Simulation summary

When CuAg₂TeS₃I (space group Cm) is calculated with SevenNet-0+D3(BJ) (machine-learned potential), the ΔEf is -0.19 eV atom⁻¹.